Computed values

Q: What does r2SCAN+rVV10 give for the reaction N-H* + Mo(NMe2)4 → N-Mo(NMe2)3* + HNMe2 (Mo(NMe2)4 = tetrakis(dimethylamido)molybdenum) on amorphous Si3N4, surface groups: 4.3 NH2/nm² + 4.3 NH/nm² (1.16 nm² periodic slab model) (remark: this method missed its lab check on barriers; its edge-sharing tetrahedra may be unusually reactive; one patch of a glass that a learned potential made; the slab has a lower form)?
A: The saddle-point energy relative to the isolated reactants is -0.12 eV.

Q: What does rev-vdW-DF2//r2SCAN+rVV10 give for the reaction O-[C5H15N2Si]* + Ru(EtCp)2 → O-Ru(EtCp)* + [C5H15N2Si]EtCp (Ru(EtCp)2 = bis(ethylcyclopentadienyl)ruthenium) at a full inhibitor layer of tris(dimethylamino)(methyl)silane (bound by SiMe(NMe2)3 + H* → SiC5H15N2* + C2H7N; 1.4 per nm²), less one molecule per cell, on amorphous SiO2 with 4.1×10¹⁴ OH/cm² (1.45 nm² periodic slab model) (remark: not checked against measurements; from a constrained structure, not a true saddle; one patch of a glass that a learned potential made; the slab has a lower form)?
A: The saddle-point energy relative to the isolated reactants is 4.05 eV and the activation barrier from the adsorbed state is 5.11 eV.